Task: estimate the r2SCAN meta-GGA result for Tc3TiV2 in Cmmm.
Answer: net magnetic moment 0.0 μB/atom

Q: What does r2SCAN+rVV10 give for Bi4K5LaTe10 in I41/a?
A: The net magnetic moment is 0.0 μB/atom.

Task: estimate the r2SCAN+rVV10 result for AlBa3FO4 in I4/mcm.
Answer: net magnetic moment 0.0 μB/atom

Q: What does r2SCAN meta-GGA give for Li2PbMgSn2O8 in P43212?
A: The net magnetic moment is 0.0 μB/atom.